Calculated properties

| Formula | Symmetry | Functional | Result |
|---|---|---|---|
| iron rhodium germanide (Fe2Rh5Ge) | Pbam | r2SCAN meta-GGA | maximum ρλ over the transport axes 24.6 ×10⁻¹⁶ Ω m²; spin polarization of the current 43 % |
| ScIrZn | Cmcm | r2SCAN meta-GGA | maximum ρλ over the transport axes 21.5 ×10⁻¹⁶ Ω m² |
| Sc2MnFeGe2C | Cm | r2SCAN meta-GGA | maximum ρλ over the transport axes 48.0 ×10⁻¹⁶ Ω m² |
| Sr-Ni-Pt-Sn compound Sr2Ni3PtSn4 | P-4m2 | r2SCAN meta-GGA | maximum ρλ over the transport axes 35.6 ×10⁻¹⁶ Ω m² |
| barium zinc germanide (Ba3Zn2Ge2) | C2/m | r2SCAN meta-GGA | maximum ρλ over the transport axes 61.9 ×10⁻¹⁶ Ω m² |
| lanthanum gallium phosphide (La2GaP) | Cmcm | r2SCAN+rVV10 | maximum ρλ over the transport axes 384 ×10⁻¹⁶ Ω m² |
| Rh4Ge3Sb | Pm | r2SCAN meta-GGA | maximum ρλ over the transport axes 66.5 ×10⁻¹⁶ Ω m² |
| LaPd4Cu | P-6m2 | r2SCAN meta-GGA | maximum ρλ over the transport axes 18.4 ×10⁻¹⁶ Ω m² |